{"formula": "rhombohedral CdAl", "sg": "R-3m", "xc": "rSCAN", "remark": "doubtful: it includes the strain energy of another functional's geometry", "formation energy [eV/atom]": 0.1}
{"formula": "cubic lead zirconate", "sg": "Pm-3m", "xc": "MACE-MPA-0+D3(BJ) (machine-learned potential)", "formation energy [eV/atom]": -2.6}